Simulation summary

Crystal & Space group & Case & Functional & Remark & Result \\
\hline
RhBa₂ & P4₂/mnm & neutral barium self-interstitial, supercell of 24 atoms, under barium-rich conditions & hybrid DFT (HSE06) & doubtful: it includes the strain energy of another functional's geometry & formation energy 0.82 eV \\
GaIn₇Te₈ & C2 & tin dopant on an indium site (site 5 of 5), 1/14 substitution & PET-OMat-S (machine-learned potential) & - & substitution energy 0.56 eV \\
Na3InCl6 & R3 & Mg substituting for Na (site 3 of 3), 1 in 9 & r²SCAN+SOC & - & net spin moment of the cell 0.983 μB; largest spin moment on one atom 0.422 μB; largest orbital moment on one atom, in size 0.000 μB \\
Ga₂MgTe₄(101) surface & I-42m & 5.4 Å thin film & DFT (r2SCAN) & - & electron affinity 4.08 eV \\
VS & Pnma & - & vdW-DF-cx & - & density of states within about 0.2 eV of the Fermi level 0.931 states/eV per atom \\
NiI₃ & R-3 & sheet, 2 monolayers & DFT (LDA) & - & net magnetic moment 0.26 μB/atom \\
TaYGe & I4/mmm & neutral tantalum self-interstitial, 30 atoms/cell & DFT (r2SCAN) & - & largest shift of a host atom 1.877 Å \\
PdAsS & P2₁3 & phosphorus dopant on a sulfur site, 1/8 substitution & MACE-MPA-0 (machine-learned potential) & - & substitution energy 0.05 eV \\
Pd₂ZrSr(110) surface & P4/mmm & 9.6 Å thin film & HISS & - & work function 2.95 eV \\
GaRh₂Ta & P4/mmm & - & PET-MAD-S 1.6 (machine-learned potential) & - & elastic constant C44 103.2 GPa; Poisson's ratio (Hill average) 0.306; longitudinal speed of sound in a polycrystal 5.028 km/s; transverse speed of sound in a polycrystal 2.660 km/s; elastic Debye temperature 362.3 K \\
LiPoO₂Br(010) surface & P2₁/m & 8.2 Å thin film & HSEsol & doubtful: it includes the strain energy of another functional's geometry & surface energy 0.40 J/m2 \\
PtSn₄S₅Se₅ & Cm & sheet, thickness 1 layer & rev-vdW-DF2 & doubtful & ionization energy 6.10 eV \\
RbCdGeAs2 & P-1 & neutral Xe interstitial, 40-atom cell, from the pure elements & AM05 & doubtful: it includes the strain energy of another functional's geometry & formation energy 2.66 eV \\
Ag₂K₂GeSe₄(001) surface & Fddd & 10.7 Å thin film & MS0 & - & electron affinity 3.01 eV \\
β-Al₉Mn₃Si & - & - & PET-OMat-S (machine-learned potential) & - & formation energy -0.30 eV/atom \\
Al₄Ag₅(110) surface & I4/mmm & 12.3 Å thin film & DFT (r2SCAN) & - & work function 4.47 eV \\